Simulation summary

AM05+SOC gives tetragonal Ru$_{4}$NiAu in P4/mmm, no. 123 an electronic density of states near the Fermi level (within about 0.2 eV) of 1.229 states/eV per atom, a maximum spin magnetic moment on a single atom of 0.242 Bohr magnetons and a largest absolute orbital contribution to an atom's magnetic moment of 0.033 Bohr magnetons. DFT (PBEsol) predicts that Cu3AsSe4 in P-43m has a ν$_{VRH}$ of 0.370, a longitudinal sound speed in the polycrystalline material of 4.189 km s⁻¹, a transverse sound velocity v$_{t}$ of the polycrystalline aggregate of 1.903 km s⁻¹ and a Debye temperature from elastic constants of 231.2 K. In the lab, Cu3AsSe4 (I-42m) shows a longitudinal speed of sound of 3.5 km/s (298 K, ultrasound) and a transverse speed of sound of 2.1 km/s (298 K, ultrasound). In the lab, Cu3AsSe4 (sphalerite, F-43m) shows a Debye temperature of 169 K. r²SCAN+D3(BJ) gives Ca8SeSTe6 in Pmm2 (remark: doubtful: it includes the strain energy of another functional's geometry) an E$_{f}$ of -1.86 eV/atom. DFT-LDA predicts that Rb2TlAsO4 in Imm2 has a volume per atom of 18.9 Å^3/atom. r2SCAN meta-GGA gives tetragonal CoSn$_{2}$ (cobalt distannide) in I4/mcm, no. 140 (ε_[100] = +1.2%, uniaxial) a computed VBM–CBM gap of 0.00 eV. HSE06 hybrid DFT predicts that tetragonal Rb$_{2}$MoF$_{4}$Br$_{2}$ in I4/mmm, no. 139 has a volume per atom of 25.5 Å^3/atom. DFT (PBEsol) predicts that tetragonal Hf$_{4}$RhCd in P4/mmm, no. 123 (at the lattice parameters of Hf$_{4}$RhIn) has an out-of-plane (c-axis) ρλ product of 35.59 10⁻¹⁶ Ω m². r²SCAN+SOC gives Mo6RhAl in Pm-3 a volume per atom of 15.2 Å^3/atom.